At the ωB97X-D3(BJ) level, the gas-phase protolysis SnClI + HI → SnI2 + HCl shows an entropy of activation at 298 K and 1 bar (singlet pathway, from separated reactants) of -147.5 J/(mol K) and a ΔE_ZPE (singlet TS minus separated reactants) of -1.7 kJ/mol. At the ωB97X-D3(BJ) level, the gas-phase protolysis Pt(CH3)2(NH2)Cp + NH3 → Pt(CH3)(NH2)2Cp + CH4 shows an entropy of activation at 298 K and 1 bar (singlet pathway, from separated reactants) of -155.2 J/(mol K) and a ΔE_ZPE (singlet TS minus separated reactants) of -6.5 kJ/mol.